HSE06 run on thallium gold iodide (TlAuI6) [P-1] finished: calculated Eg = 1.22 eV
r2SCAN run on Mo-Cr compound Mo4Cr [I4/m] finished: E_form = 0.10 eV atom⁻¹
r2SCAN run on ScZr2NiAg2Al3 [Amm2] finished: unscreened free-electron (Drude) plasma energy = 2.81 eV, minimum principal-axis bare plasma energy ħω_p,min = 2.14 eV, lowest-energy plasmon = 14.03 eV, plasmonic quality factor −ε1/ε2 at 633 nm = 0.05, solar absorptance at zero transmittance = 44 %, T_vis of a 10 nm film = 26 %
r2SCAN run on ordered Hf0.5Zr2.5In [Pbam] finished: CIE L* = 80, a* coordinate in CIELAB color space = 0.00, CIELAB b* = 2, chroma (C*ab) = 2